Computed values

## tetragonal Mg$_{2}$Sn$_{2}$Sr (P4/nmm), neutral Sr self-interstitial, simulation box of 30 atoms
DFT (PBEsol) results
D(E) averaged from about 0.4 eV below to about 0.4 eV above E$_{F}$: 0.234 states/eV per atom

## Sc3Ag2Ga4 (C2/m)
DFT (PBEsol) results
mean atomic volume: 18 A^3/atom

## La2Cu3AuAs4 (C222), Zn substituting for Cu (4-fold site), 1 in 9
r2SCAN meta-GGA results
a-axis lattice constant: 6.342 Å
cell parameter along the b axis: 6.326 Å
c lattice constant: 9.691 Å
mean distance between the dopant and its 4 nearest neighbours: 2.674 Å
ΔV$_{atom}$/V$_{atom}$: 0.851 %

## Ga4Al2P3As3 (Pm), Sn substituting for P (site 1 of 3), 1 in 6
DFT-LDA results
remark: doubtful: it includes the strain energy of another functional's geometry
substitutional energy: 2.1 eV

## Bi3SbSe8 (P1)
PET-MAD-S 1.6+D3(BJ) (machine-learned potential) results
E$_{form}$: -0.3 eV/atom

## orthorhombic MgP$_{2}$ (Pna2$_{1}$)
r2SCAN meta-GGA results
E$_{form}$: -0.5 eV/atom

## D022 InPd$_{3}$, vanadium on the In site, 1 in every 8 substituted
HISS results
D(E) averaged from about 0.4 eV below to about 0.4 eV above E$_{F}$: 0.275 states/eV per atom
degree of spin polarisation around E$_{F}$: 1.84 %
highest spin magnetic moment among all atomic sites: 2.507 μ_B

## tetragonal PtSi$_{2}$Zr$_{2}$(100) surface (P4/mbm), film thickness 6.3 Å
DFT-LDA results
IP: 4.0 eV